Simulation summary

When the aqueous cleavage of the In-As bond of In(OH)2(H2O)-AsH2 (a cluster model of InAs) by HF (4 further explicit waters, etchant at 1 mol/L, a path on which the metal first binds the new group) is calculated with PBE0-D3(BJ)/SMD//B3LYP-D4 (remark: this method missed its lab check; the metal has fewer neighbors than in many solids, so may react far more easily than its film; the metal may hold too few waters; ωB97M-V's barriers on metals are below measured ones), the Gibbs energy barrier at 25 °C (largest rise from the reactants or any minimum reached first, even off the path) is 98.9 kJ/mol and the log10 of the Eyring rate per bond in s⁻¹ (25 °C, 1 mol/L of etchant) is -4.5.
When the reaction MoH2(NH3)Cp2* → MoH(NH3)Cp2* + H* on Mo/N-terminated β-Mo2N(001) is calculated with r2SCAN+rVV10//rev-vdW-DF2 (remark: the same calculation in rev-vdW-DF2 missed its lab check; an adsorbate's ring lies on the surface, and has nearly left its metal; the barrier may be far too high, as the path may not begin at the reactant's lowest pose), the activation barrier from the adsorbed reactant is 0.88 eV.